Relaxed structures from a DFT study of atomic H adsorbed on Co/Si-terminated CoSi(100) precovered with 2.6 acac per nm²

They can include metastable forms and reference structures, such as a clean host or a free molecule. Learned potentials proposed many of the starting structures, and made any amorphous part.

A slab (C20Co64H29O8Si64), relaxed in rev-vdW-DF2 with the first 64 atoms held:
185
Lattice="12.4992 0 0 0 12.4992 0 0 0 25" pbc="T T F"
Co 0 2.219 6
Co 6.25 2.219 6
Co 3.125 5.344 6
Co 9.374 5.344 6
Co 0 8.469 6
Co 6.25 8.469 6
Co 3.125 11.594 6
Co 9.374 11.594 6
Si 0.983 0 6.055
Si 7.232 0 6.055
Si 4.107 3.125 6.055
Si 10.357 3.125 6.055
Si 0.983 6.25 6.055
Si 7.232 6.25 6.055
Si 4.107 9.374 6.055
Si 10.357 9.374 6.055
Si 4.687 0.58 6.874
Si 10.937 0.58 6.874
Co 2.468 1.562 6.929
Co 8.718 1.562 6.929
Si 1.562 3.704 6.874
Si 7.812 3.704 6.874
Co 5.593 4.687 6.929
Co 11.842 4.687 6.929
Si 4.687 6.829 6.874
Si 10.937 6.829 6.874
Co 2.468 7.812 6.929
Co 8.718 7.812 6.929
Si 1.562 9.954 6.874
Si 7.812 9.954 6.874
Co 5.593 10.937 6.929
Co 11.842 10.937 6.929
Co 4.687 2.468 8.21
Co 10.937 2.468 8.21
Co 1.562 5.593 8.21
Co 7.812 5.593 8.21
Co 4.687 8.718 8.21
Co 10.937 8.718 8.21
Co 1.562 11.842 8.21
Co 7.812 11.842 8.21
Si 0.58 1.562 8.264
Si 6.829 1.562 8.264
Si 3.704 4.687 8.264
Si 9.954 4.687 8.264
Si 0.58 7.812 8.264
Si 6.829 7.812 8.264
Si 3.704 10.937 8.264
Si 9.954 10.937 8.264
Co 5.344 0 9.139
Co 11.594 0 9.139
Si 3.125 0.983 9.084
Si 9.374 0.983 9.084
Co 2.219 3.125 9.139
Co 8.469 3.125 9.139
Si 0 4.107 9.084
Si 6.25 4.107 9.084
Co 5.344 6.25 9.139
Co 11.594 6.25 9.139
Si 3.125 7.232 9.084
Si 9.374 7.232 9.084
Co 2.219 9.374 9.139
Co 8.469 9.374 9.139
Si 0 10.357 9.084
Si 6.25 10.357 9.084
Co 0.001 2.217 10.416
Co 6.273 2.223 10.418
Co 3.141 5.363 10.419
Co 9.388 5.353 10.419
Co 0.018 8.457 10.421
Co 6.244 8.457 10.432
Co 3.137 11.606 10.406
Co 9.393 11.618 10.41
Si 0.983 0.013 10.465
Si 7.239 0.01 10.481
Si 4.104 3.128 10.49
Si 10.349 3.118 10.518
Si 0.979 6.248 10.498
Si 7.236 6.246 10.501
Si 4.099 9.336 10.544
Si 10.361 9.352 10.489
Si 4.708 0.578 11.261
Si 10.954 0.565 11.307
Si 1.564 3.668 11.313
Si 7.828 3.694 11.326
Co 5.601 4.65 11.294
Co 11.84 4.638 11.317
Si 4.699 6.83 11.302
Si 10.937 6.808 11.301
Co 8.736 7.791 11.348
Si 1.57 9.938 11.29
Si 7.838 9.928 11.302
Co 5.606 10.85 11.349
Co 11.845 10.896 11.29
Co 2.488 1.545 11.358
Co 8.741 1.562 11.396
Co 2.492 7.785 11.392
Co 1.586 11.87 12.524
Co 7.86 11.856 12.537
Co 4.729 2.497 12.595
Co 10.971 2.457 12.648
Co 1.578 5.536 12.559
Co 7.854 5.579 12.587
Co 10.993 8.722 12.615
Si 3.682 11.01 12.716
Si 0.581 1.541 12.775
Si 6.851 1.579 12.796
Si 6.892 7.787 12.85
Co 4.714 8.686 12.826
Si 9.963 10.941 12.766
Si 3.712 4.622 12.866
Si 9.972 4.654 12.906
Si 0.62 7.809 12.861
Co 5.353 6.177 13.332
Co 11.624 6.191 13.343
Co 5.397 12.461 13.272
Co 11.639 12.384 13.437
Co 2.178 2.995 13.513
Si 6.29 4.068 13.547
Si 3.189 7 13.532
Co 8.527 9.299 13.452
Co 2.238 9.385 13.475
Si 0.112 10.311 13.451
Si 6.415 10.33 13.502
Si 3.335 0.892 13.572
Co 8.394 3.058 13.563
Si 0.077 4.058 13.591
Si 9.488 7.146 13.629
Si 9.568 0.869 13.664
H 11.687 11.293 14.624
C 4.806 9.161 14.935
O 5.638 10.328 15.026
O 2.919 0.895 15.242
C 1.922 1.881 15.249
C 8.035 1.936 15.248
O 2.737 7.175 15.19
C 3.392 9.506 15.232
O 9.09 1.01 15.31
O 8.497 9.806 15.319
H 6.609 0.31 15.38
H 0.374 0.386 15.427
O 6.18 4.242 15.391
O 9.168 6.97 15.364
C 2.375 8.527 15.362
C 2.35 3.253 15.53
O 0.196 4.267 15.487
C 8.366 3.321 15.627
H 6.526 8.03 15.601
H 5.881 1.905 15.747
H 3.228 10.497 15.673
C 6.788 1.298 15.838
H 4.985 7.116 15.751
C 5.454 8.107 15.835
C 0.686 1.323 15.918
H 12.329 2.003 15.936
H 3.367 3.377 15.92
C 1.367 4.157 16.029
C 7.316 4.19 16.034
H 0.322 8.191 15.956
H 9.342 3.468 16.1
H 11.617 6.119 16.127
C 1.224 8.706 16.315
C 9.947 7.396 16.361
C 9.063 9.741 16.44
H 0.992 9.773 16.447
H 2.173 5.924 16.819
H 6.996 1.117 16.909
H 7.451 6.136 16.876
C 10.878 6.371 16.907
H 5.361 8.444 16.886
C 9.893 8.659 16.885
H 9.174 11.827 16.895
H 0.975 1.065 16.954
H 10.351 5.43 17.123
C 1.677 5.013 17.206
C 7.403 5.089 17.218
H 1.493 8.285 17.302
C 8.82 10.899 17.372
H 7.733 11.011 17.509
H 0.764 5.311 17.733
H 8.274 4.87 17.846
H 6.481 4.983 17.811
H 11.403 6.723 17.804
H 10.483 8.84 17.785
H 2.371 4.508 17.89
H 9.303 10.762 18.348

A slab (C20Co64H29O8Si64), relaxed in rev-vdW-DF2 with the first 64 atoms held:
185
Lattice="12.4992 0 0 0 12.4992 0 0 0 25" pbc="T T F"
Co 0 2.219 6
Co 6.25 2.219 6
Co 3.125 5.344 6
Co 9.374 5.344 6
Co 0 8.469 6
Co 6.25 8.469 6
Co 3.125 11.594 6
Co 9.374 11.594 6
Si 0.983 0 6.055
Si 7.232 0 6.055
Si 4.107 3.125 6.055
Si 10.357 3.125 6.055
Si 0.983 6.25 6.055
Si 7.232 6.25 6.055
Si 4.107 9.374 6.055
Si 10.357 9.374 6.055
Si 4.687 0.58 6.874
Si 10.937 0.58 6.874
Co 2.468 1.562 6.929
Co 8.718 1.562 6.929
Si 1.562 3.704 6.874
Si 7.812 3.704 6.874
Co 5.593 4.687 6.929
Co 11.842 4.687 6.929
Si 4.687 6.829 6.874
Si 10.937 6.829 6.874
Co 2.468 7.812 6.929
Co 8.718 7.812 6.929
Si 1.562 9.954 6.874
Si 7.812 9.954 6.874
Co 5.593 10.937 6.929
Co 11.842 10.937 6.929
Co 4.687 2.468 8.21
Co 10.937 2.468 8.21
Co 1.562 5.593 8.21
Co 7.812 5.593 8.21
Co 4.687 8.718 8.21
Co 10.937 8.718 8.21
Co 1.562 11.842 8.21
Co 7.812 11.842 8.21
Si 0.58 1.562 8.264
Si 6.829 1.562 8.264
Si 3.704 4.687 8.264
Si 9.954 4.687 8.264
Si 0.58 7.812 8.264
Si 6.829 7.812 8.264
Si 3.704 10.937 8.264
Si 9.954 10.937 8.264
Co 5.344 0 9.139
Co 11.594 0 9.139
Si 3.125 0.983 9.084
Si 9.374 0.983 9.084
Co 2.219 3.125 9.139
Co 8.469 3.125 9.139
Si 0 4.107 9.084
Si 6.25 4.107 9.084
Co 5.344 6.25 9.139
Co 11.594 6.25 9.139
Si 3.125 7.232 9.084
Si 9.374 7.232 9.084
Co 2.219 9.374 9.139
Co 8.469 9.374 9.139
Si 0 10.357 9.084
Si 6.25 10.357 9.084
Co 0.014 2.208 10.422
Co 6.241 2.207 10.43
Co 3.143 5.351 10.4
Co 9.4 5.365 10.416
Co 0.005 8.471 10.413
Co 6.27 8.468 10.418
Co 3.142 11.61 10.426
Co 9.372 11.602 10.429
Si 0.978 -0.001 10.503
Si 4.098 3.085 10.539
Si 10.357 3.109 10.497
Si 0.987 6.261 10.456
Si 7.242 6.255 10.48
Si 4.103 9.376 10.491
Si 10.347 9.376 10.511
Si 7.229 12.49 10.51
Si 4.7 0.573 11.305
Si 10.934 0.561 11.297
Si 1.569 3.685 11.29
Si 7.852 3.693 11.295
Co 5.609 4.598 11.349
Co 11.845 4.65 11.288
Si 4.708 6.822 11.257
Si 10.951 6.819 11.299
Si 1.566 9.922 11.315
Si 7.82 9.943 11.327
Co 5.602 10.893 11.3
Co 11.84 10.894 11.314
Co 2.493 1.534 11.394
Co 8.729 1.537 11.357
Co 2.49 7.798 11.353
Co 8.739 7.81 11.383
Co 1.592 5.616 12.506
Co 7.872 5.609 12.543
Co 10.991 2.47 12.618
Co 4.714 8.73 12.6
Co 10.97 8.721 12.629
Co 1.582 11.784 12.571
Co 7.847 11.826 12.637
Si 3.685 4.752 12.706
Si 0.586 7.816 12.748
Si 6.853 1.63 12.773
Co 4.696 2.429 12.832
Si 9.992 4.69 12.841
Si 6.851 7.81 12.785
Si 0.622 1.567 12.867
Si 3.716 10.869 12.872
Si 9.975 10.901 12.909
Co 5.388 6.211 13.272
Co 11.625 12.446 13.338
Co 8.513 3.05 13.444
Si 0.109 4.074 13.423
Co 11.659 6.179 13.38
Co 5.385 12.426 13.354
Si 3.186 0.747 13.538
Co 2.237 3.141 13.479
Si 6.415 4.106 13.509
Co 2.172 9.24 13.527
Co 8.389 9.303 13.549
Si 6.252 10.239 13.54
Si 9.5 0.904 13.623
Si 3.314 7.118 13.561
Si 9.563 7.125 13.622
Si 0.062 10.306 13.592
H 7.003 12.398 13.891
C 4.802 2.918 14.939
O 5.632 4.085 15.028
O 2.738 0.928 15.194
C 3.389 3.261 15.231
H 0.259 6.54 15.243
O 2.815 7.06 15.206
C 1.819 8.049 15.196
C 8.067 8.173 15.236
O 8.478 3.544 15.324
O 9.139 7.261 15.288
O 9.173 0.73 15.357
C 2.373 2.28 15.362
H 6.672 6.523 15.383
O 6.164 10.43 15.378
O 0.121 10.45 15.465
H 6.523 1.793 15.604
C 2.253 9.39 15.588
C 8.375 9.564 15.609
H 3.22 4.255 15.665
H 5.918 8.106 15.75
H 4.983 0.876 15.765
C 5.452 1.867 15.841
C 0.544 7.471 15.784
C 6.836 7.515 15.837
H 12.192 8.158 15.792
H 0.316 1.959 15.954
H 3.256 9.47 16.019
C 1.292 10.331 16.031
C 7.311 10.417 16.008
H 9.351 9.736 16.077
H 11.64 12.409 16.073
C 1.221 2.467 16.313
C 9.955 1.155 16.352
H 0.995 3.535 16.44
C 9.041 3.484 16.447
H 0.78 7.16 16.818
H 1.835 12.234 16.759
H 7.405 12.38 16.819
C 10.909 0.138 16.87
H 5.362 2.212 16.89
C 9.883 2.411 16.89
H 9.17 5.566 16.913
H 7.053 7.344 16.907
H 10.401 11.684 17.077
C 1.589 11.24 17.171
C 7.39 11.338 17.176
H 1.486 2.047 17.302
C 8.789 4.641 17.377
H 7.701 4.771 17.486
H 11.445 0.484 17.762
H 10.472 2.594 17.791
H 2.447 10.884 17.755
H 6.48 11.217 17.785
H 8.276 11.154 17.794
H 0.708 11.34 17.819
H 9.244 4.496 18.365

A slab (C20Co64H29O8Si64), relaxed in rev-vdW-DF2 with the first 64 atoms held:
185
Lattice="12.4992 0 0 0 12.4992 0 0 0 25" pbc="T T F"
Co 0 2.219 6
Co 6.25 2.219 6
Co 3.125 5.344 6
Co 9.374 5.344 6
Co 0 8.469 6
Co 6.25 8.469 6
Co 3.125 11.594 6
Co 9.374 11.594 6
Si 0.983 0 6.055
Si 7.232 0 6.055
Si 4.107 3.125 6.055
Si 10.357 3.125 6.055
Si 0.983 6.25 6.055
Si 7.232 6.25 6.055
Si 4.107 9.374 6.055
Si 10.357 9.374 6.055
Si 4.687 0.58 6.874
Si 10.937 0.58 6.874
Co 2.468 1.562 6.929
Co 8.718 1.562 6.929
Si 1.562 3.704 6.874
Si 7.812 3.704 6.874
Co 5.593 4.687 6.929
Co 11.842 4.687 6.929
Si 4.687 6.829 6.874
Si 10.937 6.829 6.874
Co 2.468 7.812 6.929
Co 8.718 7.812 6.929
Si 1.562 9.954 6.874
Si 7.812 9.954 6.874
Co 5.593 10.937 6.929
Co 11.842 10.937 6.929
Co 4.687 2.468 8.21
Co 10.937 2.468 8.21
Co 1.562 5.593 8.21
Co 7.812 5.593 8.21
Co 4.687 8.718 8.21
Co 10.937 8.718 8.21
Co 1.562 11.842 8.21
Co 7.812 11.842 8.21
Si 0.58 1.562 8.264
Si 6.829 1.562 8.264
Si 3.704 4.687 8.264
Si 9.954 4.687 8.264
Si 0.58 7.812 8.264
Si 6.829 7.812 8.264
Si 3.704 10.937 8.264
Si 9.954 10.937 8.264
Co 5.344 0 9.139
Co 11.594 0 9.139
Si 3.125 0.983 9.084
Si 9.374 0.983 9.084
Co 2.219 3.125 9.139
Co 8.469 3.125 9.139
Si 0 4.107 9.084
Si 6.25 4.107 9.084
Co 5.344 6.25 9.139
Co 11.594 6.25 9.139
Si 3.125 7.232 9.084
Si 9.374 7.232 9.084
Co 2.219 9.374 9.139
Co 8.469 9.374 9.139
Si 0 10.357 9.084
Si 6.25 10.357 9.084
Si 0.985 0.016 10.45
Co 0.007 2.221 10.413
Co 6.264 2.215 10.427
Co 3.14 5.356 10.428
Co 9.386 5.357 10.416
Co 0.01 8.456 10.421
Co 6.244 8.461 10.435
Co 3.14 11.602 10.396
Co 9.396 11.61 10.418
Si 7.243 0.003 10.478
Si 4.104 3.125 10.508
Si 10.351 3.129 10.502
Si 0.979 6.248 10.505
Si 7.23 6.248 10.499
Si 4.103 9.334 10.54
Si 10.354 9.357 10.498
Si 4.707 0.585 11.257
Si 10.95 0.567 11.296
Si 1.566 3.676 11.317
Si 7.824 3.696 11.317
Co 5.598 4.638 11.315
Co 11.839 4.648 11.31
Si 4.696 6.825 11.306
Si 10.935 6.812 11.299
Co 8.729 7.793 11.347
Si 1.565 9.929 11.283
Si 7.845 9.933 11.304
Co 11.841 10.898 11.288
Co 2.502 1.547 11.355
Co 8.751 1.564 11.369
Co 2.491 7.784 11.396
Co 5.6 10.87 11.357
Co 1.575 11.858 12.494
Co 7.857 11.861 12.55
Co 10.963 2.473 12.619
Co 1.574 5.536 12.576
Co 7.849 5.58 12.58
Co 10.982 8.716 12.621
Si 0.57 1.568 12.735
Co 4.739 2.479 12.668
Si 3.679 10.993 12.689
Si 6.9 1.552 12.768
Si 6.882 7.783 12.847
Co 4.708 8.693 12.829
Si 9.982 10.942 12.839
Si 3.705 4.615 12.899
Si 9.965 4.662 12.892
Si 0.617 7.81 12.869
Co 5.355 0.01 13.31
Co 5.348 6.178 13.34
Co 11.616 6.196 13.342
Si 0.1 10.312 13.419
Co 11.655 12.423 13.379
Si 3.203 0.814 13.529
Co 2.154 2.984 13.526
Co 8.4 3.055 13.55
Si 3.188 7.003 13.547
Co 8.512 9.302 13.454
Co 2.235 9.391 13.471
Si 6.412 10.332 13.484
Si 9.566 0.877 13.623
Si 0.05 4.056 13.591
Si 6.313 4.082 13.564
Si 9.475 7.142 13.619
H 5.028 1.446 14.007
C 4.798 9.21 14.925
O 5.619 10.395 14.995
H 0.211 0.286 15.225
O 2.77 0.789 15.188
C 1.78 1.788 15.186
O 2.735 7.206 15.203
C 3.384 9.543 15.219
O 9.181 1.041 15.295
C 8.118 1.963 15.264
O 8.473 9.804 15.332
O 6.241 4.258 15.409
O 9.161 6.992 15.358
C 2.373 8.559 15.363
H 6.689 0.345 15.476
O 0.102 4.186 15.459
C 2.228 3.117 15.597
C 8.444 3.36 15.604
H 6.521 8.082 15.599
H 3.208 10.537 15.649
C 0.501 1.215 15.77
H 12.152 1.905 15.783
H 4.969 7.197 15.802
C 5.455 8.182 15.846
C 6.915 1.324 15.929
H 6.012 1.944 15.919
H 3.229 3.185 16.034
H 9.43 3.53 16.049
C 1.277 4.072 16.024
C 7.391 4.221 16.027
H 11.68 6.224 15.985
H 0.315 8.256 15.965
C 9.973 7.417 16.328
C 1.227 8.757 16.318
C 9.052 9.742 16.446
H 1.011 9.828 16.442
H 1.737 6.009 16.734
H 0.734 0.894 16.802
C 10.962 6.415 16.805
H 7.415 6.165 16.893
H 5.383 8.557 16.886
C 9.905 8.671 16.873
H 9.201 11.822 16.913
H 7.202 1.134 16.979
H 10.488 5.443 17.003
C 1.576 5 17.148
C 7.488 5.114 17.215
H 1.493 8.339 17.307
C 8.817 10.899 17.38
H 7.731 11.038 17.498
H 2.479 4.695 17.69
H 11.514 6.758 17.688
H 0.721 5.041 17.838
H 8.416 4.963 17.777
H 10.515 8.856 17.759
H 6.625 4.916 17.873
H 9.28 10.749 18.363

A slab (C20Co64H29O8Si64), relaxed in rev-vdW-DF2 with the first 64 atoms held:
185
Lattice="12.4992 0 0 0 12.4992 0 0 0 25" pbc="T T F"
Co 0 2.219 6
Co 6.25 2.219 6
Co 3.125 5.344 6
Co 9.374 5.344 6
Co 0 8.469 6
Co 6.25 8.469 6
Co 3.125 11.594 6
Co 9.374 11.594 6
Si 0.983 0 6.055
Si 7.232 0 6.055
Si 4.107 3.125 6.055
Si 10.357 3.125 6.055
Si 0.983 6.25 6.055
Si 7.232 6.25 6.055
Si 4.107 9.374 6.055
Si 10.357 9.374 6.055
Si 4.687 0.58 6.874
Si 10.937 0.58 6.874
Co 2.468 1.562 6.929
Co 8.718 1.562 6.929
Si 1.562 3.704 6.874
Si 7.812 3.704 6.874
Co 5.593 4.687 6.929
Co 11.842 4.687 6.929
Si 4.687 6.829 6.874
Si 10.937 6.829 6.874
Co 2.468 7.812 6.929
Co 8.718 7.812 6.929
Si 1.562 9.954 6.874
Si 7.812 9.954 6.874
Co 5.593 10.937 6.929
Co 11.842 10.937 6.929
Co 4.687 2.468 8.21
Co 10.937 2.468 8.21
Co 1.562 5.593 8.21
Co 7.812 5.593 8.21
Co 4.687 8.718 8.21
Co 10.937 8.718 8.21
Co 1.562 11.842 8.21
Co 7.812 11.842 8.21
Si 0.58 1.562 8.264
Si 6.829 1.562 8.264
Si 3.704 4.687 8.264
Si 9.954 4.687 8.264
Si 0.58 7.812 8.264
Si 6.829 7.812 8.264
Si 3.704 10.937 8.264
Si 9.954 10.937 8.264
Co 5.344 0 9.139
Co 11.594 0 9.139
Si 3.125 0.983 9.084
Si 9.374 0.983 9.084
Co 2.219 3.125 9.139
Co 8.469 3.125 9.139
Si 0 4.107 9.084
Si 6.25 4.107 9.084
Co 5.344 6.25 9.139
Co 11.594 6.25 9.139
Si 3.125 7.232 9.084
Si 9.374 7.232 9.084
Co 2.219 9.374 9.139
Co 8.469 9.374 9.139
Si 0 10.357 9.084
Si 6.25 10.357 9.084
Co 0.027 2.242 10.418
Co 6.271 2.228 10.399
Co 3.114 5.34 10.429
Co 9.397 5.343 10.421
Co 0.007 8.478 10.422
Co 6.262 8.485 10.419
Co 3.137 11.579 10.42
Co 9.367 11.583 10.431
Si 4.115 3.133 10.454
Si 10.37 3.135 10.484
Si 0.968 6.249 10.518
Si 7.231 6.251 10.492
Si 4.101 9.373 10.501
Si 10.354 9.377 10.494
Si 0.981 12.481 10.496
Si 7.226 12.459 10.54
Si 4.694 0.557 11.286
Si 10.97 0.553 11.304
Co 2.474 1.517 11.283
Co 8.735 1.477 11.346
Si 1.584 3.688 11.302
Si 7.84 3.703 11.26
Co 5.626 4.671 11.346
Si 4.691 6.796 11.314
Si 10.938 6.823 11.321
Co 2.465 7.759 11.329
Co 8.717 7.776 11.294
Si 1.564 9.938 11.292
Si 7.818 9.954 11.303
Co 11.856 10.916 11.344
Co 11.879 4.692 11.408
Co 5.614 10.91 11.391
Co 4.722 2.483 12.504
Co 10.99 2.475 12.539
Co 7.85 5.621 12.608
Co 4.703 8.665 12.565
Co 10.952 8.716 12.579
Co 1.615 11.837 12.619
Si 6.815 1.627 12.703
Si 3.739 4.655 12.728
Co 1.605 5.584 12.714
Si 0.619 1.548 12.832
Si 9.974 4.704 12.796
Si 0.559 7.84 12.838
Si 10.005 10.911 12.843
Co 7.836 11.813 12.824
Si 6.828 7.742 12.882
Si 3.745 10.933 12.869
Co 8.522 3.085 13.273
Co 2.237 9.319 13.337
Co 8.464 9.305 13.337
Si 3.236 0.939 13.42
Co 2.283 3.038 13.382
Co 5.368 0.012 13.474
Si 9.538 0.953 13.498
Co 5.285 6.111 13.523
Co 11.497 6.217 13.545
Si 6.307 10.125 13.54
Co 11.641 12.418 13.453
Si 0.164 3.943 13.595
Si 6.454 3.998 13.559
Si 3.202 7.194 13.603
Si 9.398 7.2 13.558
Si 0.101 10.281 13.625
H 1.66 5.926 14.175
C 7.932 12.293 14.934
O 8.765 0.96 15.024
C 6.52 0.141 15.225
H 3.36 3.433 15.232
O 5.935 3.933 15.195
C 4.94 4.925 15.188
C 11.182 5.079 15.217
O 5.852 10.313 15.197
O 11.61 0.43 15.325
O 12.25 4.159 15.251
H 9.771 3.44 15.381
O 9.312 7.373 15.401
O 12.29 10.107 15.362
C 5.499 11.667 15.363
O 3.26 7.334 15.469
C 5.385 6.262 15.587
C 11.506 6.462 15.612
H 9.648 11.157 15.6
H 6.356 1.138 15.654
C 3.672 4.346 15.79
C 9.955 4.428 15.836
H 2.83 5.042 15.841
H 9.044 5.031 15.765
H 8.103 10.247 15.75
C 8.577 11.236 15.833
H 6.389 6.334 16.015
C 4.433 7.21 16.032
C 10.46 7.329 16.026
H 2.293 9.325 16.025
H 3.44 11.37 15.962
H 12.487 6.615 16.074
C 0.592 10.535 16.341
C 4.353 11.868 16.317
H 4.14 0.44 16.443
C 12.18 0.368 16.443
H 3.928 4.003 16.809
H 4.981 9.112 16.761
C 1.568 9.528 16.835
H 12.309 2.453 16.895
H 10.188 4.25 16.902
H 10.535 9.283 16.864
H 8.484 11.575 16.884
C 0.525 11.792 16.88
H 1.081 8.562 17.035
C 4.734 8.117 17.172
C 10.563 8.236 17.204
H 4.615 11.447 17.306
C 11.942 1.529 17.372
H 10.856 1.654 17.502
H 2.111 9.871 17.724
H 5.59 7.758 17.755
H 9.681 8.08 17.846
H 11.475 8.063 17.786
H 3.852 8.219 17.82
H 1.128 11.977 17.77
H 12.417 1.391 18.351

A slab (C20Co64H28O8Si64), relaxed in rev-vdW-DF2 with the first 64 atoms held:
184
Lattice="12.4992 0 0 0 12.4992 0 0 0 25" pbc="T T F"
Co 0 2.219 6
Co 6.25 2.219 6
Co 3.125 5.344 6
Co 9.374 5.344 6
Co 0 8.469 6
Co 6.25 8.469 6
Co 3.125 11.594 6
Co 9.374 11.594 6
Si 0.983 0 6.055
Si 7.232 0 6.055
Si 4.107 3.125 6.055
Si 10.357 3.125 6.055
Si 0.983 6.25 6.055
Si 7.232 6.25 6.055
Si 4.107 9.374 6.055
Si 10.357 9.374 6.055
Si 4.687 0.58 6.874
Si 10.937 0.58 6.874
Co 2.468 1.562 6.929
Co 8.718 1.562 6.929
Si 1.562 3.704 6.874
Si 7.812 3.704 6.874
Co 5.593 4.687 6.929
Co 11.842 4.687 6.929
Si 4.687 6.829 6.874
Si 10.937 6.829 6.874
Co 2.468 7.812 6.929
Co 8.718 7.812 6.929
Si 1.562 9.954 6.874
Si 7.812 9.954 6.874
Co 5.593 10.937 6.929
Co 11.842 10.937 6.929
Co 4.687 2.468 8.21
Co 10.937 2.468 8.21
Co 1.562 5.593 8.21
Co 7.812 5.593 8.21
Co 4.687 8.718 8.21
Co 10.937 8.718 8.21
Co 1.562 11.842 8.21
Co 7.812 11.842 8.21
Si 0.58 1.562 8.264
Si 6.829 1.562 8.264
Si 3.704 4.687 8.264
Si 9.954 4.687 8.264
Si 0.58 7.812 8.264
Si 6.829 7.812 8.264
Si 3.704 10.937 8.264
Si 9.954 10.937 8.264
Co 5.344 0 9.139
Co 11.594 0 9.139
Si 3.125 0.983 9.084
Si 9.374 0.983 9.084
Co 2.219 3.125 9.139
Co 8.469 3.125 9.139
Si 0 4.107 9.084
Si 6.25 4.107 9.084
Co 5.344 6.25 9.139
Co 11.594 6.25 9.139
Si 3.125 7.232 9.084
Si 9.374 7.232 9.084
Co 2.219 9.374 9.139
Co 8.469 9.374 9.139
Si 0 10.357 9.084
Si 6.25 10.357 9.084
Co 0.013 2.208 10.422
Co 6.244 2.207 10.432
Co 3.144 5.355 10.401
Co 9.399 5.365 10.418
Co 0.005 8.47 10.413
Co 6.27 8.47 10.419
Co 3.14 11.611 10.422
Co 9.387 11.605 10.418
Si 0.978 -0.001 10.504
Si 4.101 3.084 10.542
Si 10.356 3.108 10.498
Si 0.988 6.262 10.456
Si 7.241 6.254 10.482
Si 4.105 9.377 10.495
Si 10.348 9.374 10.508
Si 7.233 12.497 10.499
Si 4.697 0.578 11.305
Si 10.937 0.561 11.299
Co 8.733 1.54 11.347
Si 1.57 3.686 11.288
Si 7.846 3.678 11.307
Co 5.61 4.6 11.348
Co 11.845 4.648 11.289
Si 4.712 6.829 11.261
Si 10.951 6.817 11.3
Si 1.569 9.922 11.316
Si 7.824 9.943 11.323
Co 5.598 10.898 11.298
Co 11.84 10.893 11.312
Co 2.49 1.535 11.395
Co 2.493 7.797 11.355
Co 8.737 7.81 11.388
Co 1.593 5.616 12.506
Co 7.867 5.605 12.542
Co 10.987 2.466 12.621
Co 4.727 8.745 12.609
Co 10.969 8.719 12.624
Co 1.575 11.783 12.57
Co 7.849 11.827 12.584
Si 3.688 4.756 12.704
Si 0.585 7.813 12.748
Si 6.885 1.532 12.843
Co 4.712 2.435 12.825
Si 9.988 4.688 12.837
Si 6.85 7.828 12.796
Si 0.62 1.563 12.866
Si 3.709 10.866 12.886
Si 9.967 10.911 12.896
Co 5.396 6.21 13.273
Co 5.349 12.423 13.338
Co 11.622 12.444 13.341
Si 0.109 4.069 13.421
Co 11.656 6.175 13.382
Si 3.186 0.746 13.54
Co 8.521 3.043 13.454
Co 2.242 3.141 13.474
Si 6.416 4.078 13.499
Co 2.17 9.236 13.527
Si 9.483 0.89 13.624
Si 3.327 7.125 13.565
Si 9.56 7.124 13.623
Co 8.401 9.307 13.551
Si 0.058 10.301 13.589
Si 6.295 10.317 13.555
C 4.809 2.914 14.933
O 5.642 4.08 15.024
O 2.725 0.938 15.195
C 3.398 3.263 15.224
H 0.264 6.528 15.242
O 2.818 7.059 15.206
C 1.818 8.044 15.195
C 8.077 8.186 15.243
O 8.483 3.55 15.327
O 9.136 7.26 15.29
O 9.168 0.732 15.363
C 2.375 2.291 15.363
H 6.655 6.559 15.389
O 6.214 10.49 15.402
O 0.109 10.435 15.459
H 6.524 1.774 15.598
C 2.246 9.386 15.592
C 8.406 9.573 15.614
H 3.235 4.26 15.655
H 4.978 0.868 15.751
C 5.454 1.857 15.833
C 0.545 7.461 15.782
C 6.838 7.546 15.845
H 12.189 8.144 15.79
H 5.931 8.154 15.762
H 0.313 2.003 15.959
H 3.248 9.47 16.026
C 1.283 10.327 16.024
C 7.359 10.442 16.028
H 11.67 12.453 16.027
H 9.388 9.728 16.073
C 9.966 1.161 16.344
C 1.228 2.496 16.315
H 1.02 3.568 16.442
C 9.043 3.486 16.45
C 10.946 0.157 16.838
H 0.78 7.15 16.817
H 1.704 12.262 16.761
H 5.362 2.196 16.884
C 9.891 2.415 16.887
H 9.175 5.566 16.921
H 7.056 7.368 16.915
H 7.43 12.391 16.876
H 10.462 11.69 17.041
C 1.567 11.244 17.161
C 7.461 11.342 17.211
H 1.489 2.074 17.305
C 8.79 4.641 17.382
H 7.702 4.774 17.488
H 11.49 0.504 17.726
H 2.478 10.95 17.696
H 10.489 2.6 17.781
H 8.373 11.168 17.793
H 6.578 11.182 17.851
H 0.713 11.256 17.854
H 9.242 4.492 18.371
